Calculated properties

BeSi2O5 in Ccc2, No. 37 / r²SCAN / magnetic moment: 0.00 μB per atom
ZrRhIn in P-62m, No. 189 / r²SCAN / density: 9.09 g/cm³ / energy above competing phases: 28 meV/atom / cohesive energy: 5.23 eV/atom / states at Fermi level: 0.69 per eV per atom
HgS in C2/c, temperature: 600, bands: hse06, carriers: electrons, doping: 19 / AMSET without the carriers' screening of phonons (r2SCAN's bands fitted to HSE06's, with spin-orbit coupling) / mobility of electrons at 600 K by AMSET: 11 cm²/(V s) / mobility of electrons at 600 K by AMSET along the second-best axis: 14 cm²/(V s) / share of polar phonons in the pure crystal's scattering of electrons at 600 K: 93 % / rate at which polar phonons scatter electrons in the pure crystal at 600 K: 332.5 per ps / mobility with 10¹⁹ electrons per cm³ at 600 K by AMSET: 11 cm²/(V s) / conductivity with 10¹⁹ electrons per cm³ at 600 K by AMSET: 17 S/cm
HfZr2TiPt4 in P1 / r²SCAN / formation energy: -1.14 eV per atom
Y3Ru3Ga in Cmcm, No. 63 / r²SCAN / resistivity at 300 K of a square wire 8 nm wide in r2SCAN, with any correction for spin-orbit coupling: 80.7 μΩ cm / Drude lifetime of the electrons at 300 K in r2SCAN, with any correction for spin-orbit coupling: 9.4 fs / phonon-limited resistivity at 77 K by Ziman's formula: 13.62 μΩ cm / plasma energy in r2SCAN, with any correction for spin-orbit coupling: 2.68 eV / rise of the phonon-limited resistivity with temperature at 300 K in r2SCAN, with any correction for spin-orbit coupling: 0.350 % per K / ratio of the highest to the lowest resistivity by direction in r2SCAN, with any correction for spin-orbit coupling: 1.29
SrMg3Zn2 in P6/mmm, No. 191 / r²SCAN / width of the hyperbolic range of photon energy: 0.00 eV / chroma C*: 5 / lightness L*: 88 / redness a*: 1 / yellowness b*: 5 / least plasma energy over polarisations: 5.08 eV
Pt4Ge3Sb2Te3 in R3, temperature: 300, bands: hse06, carriers: holes, doping: 19 / strained cells' stresses (r2SCAN+rVV10) / longitudinal modulus, as AMSET was given it: 223 GPa
Ba3BN3 in P212121, temperature: 900, bands: hse06, carriers: electrons, doping: 19 / phonons at Γ and the response to a field (r2SCAN) / static permittivity, as AMSET was given it: 29.5 / polar phonon's effective energy: 37 meV
CaWO4 in C2/m / r²SCAN / formation energy: -2.80 eV per atom; vs experiment: CaWO4 (I41/a): formation enthalpy = -381.5 kcal/mol (298 K, hydrogen reduction equilibrium)
Pd3TeO6 in R-3, No. 148 / r²SCAN / volume: 11.8 Å³ per atom
CaLu3CO3 in I4132 / r²SCAN / magnetic moment: 0.00 μB per atom
Tl3AsSe3 in P213, No. 198 / r2SCAN+rVV10 / density: 7.54 g/cm³ / energy above competing phases: -29 meV/atom / cohesive energy: 2.98 eV/atom; vs experiment: Tl3AsSe3 (R3m): density = 7.83 g/cm³
Cs3AlO3 in P21/c / r²SCAN / volume: 23.7 Å³ per atom
Mg4Sc2Zr3N9 in Immm, No. 71 / r²SCAN / theoretical band gap: 0.00 eV
Na3MgHgSbO6 in C2, No. 5 / r²SCAN / density: 5.86 g/cm³ / energy above competing phases: 43 meV/atom / cohesive energy: 3.84 eV/atom
Hf2Nb9Tc (116) surface in Pmma, No. 51 / r²SCAN / work function: 4.51 eV
OsBeGe (10-10) surface in P3112, No. 151 / r²SCAN (remark: may be polar) / surface energy: 2.09 J/m²
ScC in P-6m2, No. 187 / PBEsol / formation energy: -0.48 eV per atom
Ta2H3 (211) surface in Fdd2, No. 43 / r²SCAN / surface energy: 0.96 J/m²
Ca2Tm3As3TeS in Cm, No. 8 / r²SCAN / volume: 25.1 Å³ per atom
KCaCu2H6 in Fm-3m / r²SCAN / formation energy: -0.22 eV per atom
CaCo2GeO6 (2-1-16) surface in R-3, No. 148, no spin / r2SCAN+rVV10 / ionization energy: 4.78 eV
NaNi4O8 in P63/mmc, No. 194 / r2SCAN+U (remark: the magnetic order is undecided) / magnetic moment: 0.08 μB per atom
W5Mo (151) surface in Cmmm, No. 65 / r2SCAN+rVV10 / surface energy: 4.06 J/m²
AlMoO3 in C2/m, temperature: 300 / Boltzmann equation in PET-OMat, on a structure that the potential relaxed and DFT didn't / share of the lattice thermal conductivity that is tunnelling between modes at 300 K by the Boltzmann equation in a learned potential: 0.46 % / share of the heat-carrying phonons' scattering that is by four-phonon collisions at 300 K by the Boltzmann equation in a learned potential: 3.3 % / free path beyond which half of the heat is carried at 300 K by the Boltzmann equation in a learned potential: 104.4 nm / lattice thermal conductivity along a at 300 K by the Boltzmann equation in a learned potential: 25.46 W/(m K) / lattice thermal conductivity along b at 300 K by the Boltzmann equation in a learned potential: 51.00 W/(m K) / lattice thermal conductivity along c at 300 K by the Boltzmann equation in a learned potential: 32.83 W/(m K)
BaZnSi5 in Pnma / r²SCAN / volume: 20.8 Å³ per atom
Tl2CdSnS4 in I-42m, No. 121 / HSE06 / theoretical band gap: 1.54 eV
ScHfNb2N4 in P-3m1, No. 164 / r²SCAN / volume: 11.0 Å³ per atom
NaAgZn4Sc2O8 in P-3m1, No. 164 / r²SCAN / magnetic moment: 0.00 μB per atom
V2O5 in Pnma / r2SCAN+rVV10 / bulk modulus: 53 GPa; vs experiment: V2O5 (Pmmn): bulk modulus = 50 GPa
Tl2HgSnTe4 in I-42m, No. 121 / HSE06 / theoretical band gap: 0.46 eV
Cu4MgNb2Te8 in P-4m2, No. 115 / strained cells' levels (r2SCAN, without spin-orbit coupling) / holes' deformation potential: 1.6 eV